crystal  space group  theory  remark  lowest optical phonon at the zone centre (negative if imaginary) [cm⁻¹]
LiMnBi  P4/nmm, No. 129  MACE-MPA-0 (machine-learned potential)  not the ground state  22.37
Rb2CuMnCl6  P-3m1, No. 164  MACE-MPA-0 (machine-learned potential)  -  -40.35